DFT results

crystal, symmetry, functional, "resistivity times mean free path, ρλ (along c) [10⁻¹⁶ Ω m²]"
Zn₂In₃ intermetallic, P3̄m1, DFT (r2SCAN), 7.901